Q: What does r2SCAN with semicore states give for an In atom (bonded to 5 O at 2.05 to 2.24 Å) in InGaZnO₄ in a low-density amorphous state at 5.24 g/cm³ (pristine, quenched model 8) (remark: such values missed their lab check, which had only other elements; a learned potential made the glass)?
A: The ¹¹⁵In quadrupole coupling C_Q (eQV_zz/h) is 154 MHz.